Calculated properties

With r2SCAN, we obtain for SnGe (space group Cm, no. 8) a density of states within about 0.4 eV of the Fermi level of 0.107 states/eV per atom.
With HSE06, we obtain for a neutral Y vacancy (12-fold site) in Y6Ga2Al (space group P-62m) (27-atom cell) a density of states within about 0.4 eV of the Fermi level of 0.933 states/eV per atom.
Calculations on the neutral point defect V_Au (site 7 of 7) in MnAu14Ge (space group Amm2, no. 38) (calculated in a cell of 32 atoms) with r2SCAN yield a density of states within about 0.4 eV of the Fermi level of 0.335 states/eV per atom, a spin polarisation near the Fermi level of -6.06 %, a net spin moment of the cell of 8.655 μB and a largest spin moment on one atom of 4.389 μB.
Calculations on W substituting for Ni (site 1 of 2) in La4Ni3O8 (space group I4/mmm) (1 in 6) with r2SCAN yield a density of states within about 0.4 eV of the Fermi level of 0.137 states/eV per atom, a spin polarisation near the Fermi level of -3.30 % and a net spin moment of the cell of 7.282 μB.
Calculations on the point defect Br_Se (site 1 of 9) in Hf5Se9Te (space group P3m1, no. 156) (1 of 27 replaced) with HSE06+D3(BJ) yield a density of states within about 0.4 eV of the Fermi level of 0.180 states/eV per atom.
Calculations on W2Ru2Cu3Ni (space group Fmmm, no. 69) with r2SCAN+rVV10 yield a density of states within about 0.4 eV of the Fermi level of 0.692 states/eV per atom.
Calculations on the neutral point defect V_P in Ti4P3 (space group I-43d, no. 220) (calculated in a cell of 28 atoms) with HSE06 yield a density of states within about 0.4 eV of the Fermi level of 0.428 states/eV per atom.
With optB86b-vdW, we obtain for Zr4Ni7Ge6 (space group Im-3m, no. 229) a density of states within about 0.4 eV of the Fermi level of 0.771 states/eV per atom.
With PBEsol, we obtain for Zr substituting for V in VSi2 (space group P3212) (1 in 9) a density of states within about 0.4 eV of the Fermi level of 0.433 states/eV per atom.
With r2SCAN+rVV10, we obtain for Nb2Co3Sn (space group P63/mmc, no. 194) a density of states within about 0.4 eV of the Fermi level of 1.244 states/eV per atom.
Calculations on an isolated sheet of AgSeO3 with TM yield a density of states within about 0.4 eV of the Fermi level of 0.419 states/eV per atom.
Calculations on the point defect Cu_Ni (4-fold site) in La2RuNi3Si4 (space group P-4m2, no. 115) (16.7% Cu-doped) with PBEsol yield a density of states within about 0.4 eV of the Fermi level of 0.534 states/eV per atom.
Calculations on Ni2SbTe3 (space group P-3m1) with PBEsol yield a density of states within about 0.4 eV of the Fermi level of 0.502 states/eV per atom.
With r2SCAN, we obtain for MgSc4PtCu2 (space group R-3m, no. 166) a density of states within about 0.4 eV of the Fermi level of 0.719 states/eV per atom.
Calculations on W2Ag2CuAl3 (space group P4mm, no. 99) with PBEsol yield a density of states within about 0.4 eV of the Fermi level of 0.598 states/eV per atom.
Calculations on the point defect Mn_V (8-fold site) in V5W4 (space group I4/mmm, no. 139) (1 of 15 replaced) with PBEsol yield a density of states within about 0.4 eV of the Fermi level of 0.924 states/eV per atom.
With PBEsol, we obtain for the point defect Fe_Cu in CaCu6O8 (space group Fm-3m, no. 225) (1 of 24 replaced) a density of states within about 0.4 eV of the Fermi level of 0.494 states/eV per atom, a spin polarisation near the Fermi level of -3.47 %, a net spin moment of the cell of 2.397 μB and a largest spin moment on one atom of 2.262 μB.
Calculations on a neutral Pd vacancy (site 1 of 3) in Sr2Pd4GeAs3 (space group P-4m2) (30-atom cell) with r2SCAN+SOC yield a density of states within about 0.4 eV of the Fermi level of 0.504 states/eV per atom.
Calculations on Ca3FeO (space group Pm-3m, no. 221) with LDA (VWN) yield a density of states within about 0.4 eV of the Fermi level of 1.359 states/eV per atom, a spin polarisation near the Fermi level of -62.23 % and a largest spin moment on one atom of 2.783 μB.
Calculations on the point defect Ge_Al in YAlC (space group Cmcm, no. 63) (1 of 12 replaced) with r2SCAN yield a density of states within about 0.4 eV of the Fermi level of 0.183 states/eV per atom.
Calculations on V4N3 (space group I4/mmm, no. 139) with r2SCAN yield a density of states within about 0.4 eV of the Fermi level of 0.607 states/eV per atom.
Calculations on a neutral C interstitial in TaTi2C2Si (space group P-3m1) (48-atom cell) with PBEsol yield a density of states within about 0.4 eV of the Fermi level of 0.277 states/eV per atom.
Calculations on the neutral point defect V_Mg in MgAu4CuAl2 (space group R-3m, no. 166) (calculated in a cell of 32 atoms) with PBEsol yield a density of states within about 0.4 eV of the Fermi level of 0.295 states/eV per atom.
With optB88-vdW, we obtain for the point defect Pt_Ir in Ir2NiGa (space group Fm-3m, no. 225) (1 of 16 replaced) a density of states within about 0.4 eV of the Fermi level of 1.009 states/eV per atom, a spin polarisation near the Fermi level of -19.73 %, a net spin moment of the cell of 10.75 μB and a largest spin moment on one atom of 0.711 μB.